Calculated properties

Compound  Space group  System  Theory  Remark  Migration energy at -2% biaxial strain in the (001) plane [eV]
wurtzite BeO  P63mc, hexagonal  diffusion of interstitial N, path: the lowest for long-range travel, charge -1  DFT (r2SCAN)  a rival form or path lies close; it may have changed its form; not checked against measurements  1.614